PBEsol on rescaled r2SCAN geometries predicts that a free-standing 1 nm diameter [100] nanowire of Ir (Fm-3m) (21 atoms per repeat) has an electronic density of states at the Fermi energy, N(E_F) of 0.827 states/(eV atom).

LDA on PBEsol geometries gives non-crystalline Mo54Si36C10 (generated by melt quenching) (remark: a learned potential made the glass) a Fermi-level density of states of 0.57 states/(eV atom).

PBEsol + non-self-consistent spin-orbit coupling on rescaled r2SCAN geometries predicts that a free-standing 0.63 nm diameter [001] nanowire of molybdenum disilicide (MoSi2) (I4/mmm) (modeled as a periodic Mo6Si12 cell of 18 atoms) has an electronic density of states at the Fermi energy, N(E_F) of 0.877 states/(eV atom).

PBEsol gives randomly placed Ni vacancies in Ni2Al3 (P-3m1) (defect-to-lattice-site ratio 6.0:100, corresponding to 15% of the nickel positions) an electronic density of states at the Fermi energy, N(E_F) of 0.31 states/(eV atom).

r²SCAN predicts that a free-standing 0.61 nm thick (110) film of NiAl (Pm-3m) (3 atomic layers, with 8.6 H atoms/nm² adsorbed in an ordered layer on the top face) has a N(E_F) per atom of the conductor of 0.478 states/(eV atom).

PBEsol gives randomly placed Al vacancies in titanium trialuminide (Al3Ti) (I4/mmm) (D0₂₂-type, defect concentration 16% on the aluminum sublattice, 12.0 per 100 sites overall) (remark: the lattice partly rebuilt itself on relaxing; a cell changed shape, which a film might not allow; not fully relaxed) an electronic density of states at the Fermi energy, N(E_F) of 0.67 states/(eV atom).

RPBE on rescaled r2SCAN geometries gives a free-standing 0.48 nm thick (0001) film of MoP (P-6m2) (3 atomic layers, both faces Mo-terminated) an electronic density of states at the Fermi energy, N(E_F) of 0.890 states/(eV atom).

PBEsol + non-self-consistent spin-orbit coupling on rescaled r2SCAN geometries predicts that a free-standing 1.24 nm thick (110) film of ruthenium monosilicide (RuSi) (Pm-3m) (6 monolayers) has an electronic density of states at the Fermi energy, N(E_F) of 0.265 states/(eV atom).